{"compound": "wurtzite GaN", "space_group": "P63mc", "system": "Cd on Ga's site next to Sn on Ga's site, charge +1, spin 1/2, about Cs symmetry", "method": "DD-PBE0 on HSE06 geometries", "sum of Cd atomic spin populations [electrons]": 0.04, "sum of Ga atomic spin populations [electrons]": -0.03, "sum of N atomic spin populations [electrons]": 0.98, "sum of Sn atomic spin populations [electrons]": 0.00}